When an O atom (neighbours Ga at 1.81 Å (which has 4 O), Zn at 1.86 Å (4 O), In at 2.07 Å (6 O)) in amorphous InGaZnO4 of low density (5.24 g/cm³) (defect-free, quenched sample 1, 1 eV broadening, energy scale calibrated to ZnO's measured peak) is calculated with r2SCAN with a full core hole (remark: not checked against measurements; a learned potential made the glass), the O K-edge absorption intensity at the top of peak 1 of 2 (as a cross section) is 1.29 Mb and the O K-edge XANES peak height (absolute cross section, 2nd of 2 peaks) is 0.73 Mb.